Crystal; System; Method; Remark; E_B(F 1s) minus mean E_B of the 4 F bonded to S in gaseous SF4 [eV]; F 1s CLS, initial-state component, relative to F bonded to S in SF4(g), 4-atom mean [eV]; Final-state (screening) contribution to the F 1s binding-energy shift relative to F bonded to S in gaseous SF4, averaged over 4 such atoms [eV]
HfO2(-111) (monoclinic, clean surface); "F atom (in F3S; bonded to S, and to Hf of the surface; F-S 1.86 Å, F-surface Hf 2.26 Å) of reacted SF4 (split into F3S (on Hf and O) and F (on Hf)), coverage = 0.76/nm2"; r²SCAN ΔSCF on r²SCAN+rVV10 geometries; "not checked against measurements; other products may be lower"; -3.27; -1.06; -2.21